Computed values

We ran r²SCAN on W₄Mo₃ (112̄0) (R3m) (t_film = 4.4 Å) and found that its mean nearest-neighbour (NN) spacing is 2.581 Å, its film thickness measured between the outermost atomic centers is 2.100 Å and its shortest interatomic distance is 2.577 Å.